First-principles data

Compound; Space group; System; Method; Remark; Result
corundum (Al2O3); -; La atom occupying an Al lattice site, neutral charge state, relaxed off-site La configuration; r2SCAN; -; "on-site force constant of La along the softest direction 15.8 eV/Å²; intermediate principal value of the onsite force-constant tensor Φii of the lanthanum atom 35.8 eV/Å²; on-site force constant of La along the stiffest direction 35.8 eV/Å²"
low-density amorphous InGaZnO4 (5.24 g/cm³); -; "O atom (neighbours Zn at 2.07 Å (which has 4 O), Zn at 2.07 Å (4 O), In at 2.09 Å (4 O), In at 2.21 Å (5 O); 2.73 Å from the defect) at an O vacancy (charge +2; the missing O was bonded to 2 In, 1 Ga and 1 Zn; nearest metals Zn at 1.9 Å, Ga at 2.0 Å, In at 2.3 Å, In at 3.1 Å and In at 3.6 Å)"; HSE06 on r2SCAN geometries; "such values missed their lab check; a learned potential made the glass; includes a lasting rearrangement of the glass; the sign means little, as η is near 1"; "¹⁷O C_Q -2.51 MHz; EFG asymmetry parameter η 0.94"
Sc-doped layered hexagonal GaN (16.7% of cation sites, layers held flat); -; Ga40Sc8N48 SQS supercell, one configuration, coherent with wurtzite (0001) at +3% biaxial strain; LDA; not checked against measurements; energy relative to the wz film 290.2 meV per formula unit
HfCp2Cl2 adsorbed on hydroxylated monoclinic HfO2(-111), with 2.3 terminal OH and 2.3 bridging OH per nm²; -; adsorbed without dissociation, 0.76/nm²; r2SCAN+rVV10; -; "shortest bond from adsorbate Cl to surface Hf 2.62 Å; shortest bond from adsorbate Hf to surface O 2.10 Å; d_min(H···Cl) for O-H···Cl hydrogen bonds donated by the surface 2.24 Å; largest Δd(Hf-Cl) on adsorption 0.361 Å; largest Δd(Hf-C) on adsorption 0.060 Å; largest change in C-C bond length on adsorption -0.014 Å"
model structure 3 for the SiO2-on-Si(001) system; -; "Si atom (bonded to 4 Si at 2.35 to 2.36 Å; 8.8 Å into the Si from the interface) in a stack"; HSE06; one small model of the interface; silicon partial atomic charge (IAO scheme, ground state) 0.00 e
MoP; P-6m2; free-standing 1.12 nm thick (10-10) film, 8 atomic layers, unlike faces with the top one P-terminated, with 9.7 F atoms/nm² adsorbed in an ordered layer on the top face; RPBE on rescaled r2SCAN geometries; -; DOS(EF) normalised by the number of atoms in the conductor 0.584 states/(eV atom)
wurtzite-structure Al0.67Sc0.33N containing 2.08 at.% magnesium and 2.08 at.% hafnium relative to total cations; -; no applied stress, one SQS realization with cell contents Al30Sc16HfMgN48; r2SCAN+rVV10; -; "mean Born effective charge of Hf, ⊥ c 3.66 e; mean c-axis Born effective charge of Hf 4.46 e; mean Born effective charge of N, ⊥ c -2.76 e; mean c-axis Born effective charge of N -2.95 e"
gas-phase DEA reaction VBr3 + e⁻ → VBr2⁻ + Br; -; -; CCSD(T)//ωB97X-D3(BJ); "not checked against measurements; some of this molecule's thresholds have a large triples correction"; reaction threshold energy from thermochemistry at 0 K 1.20 eV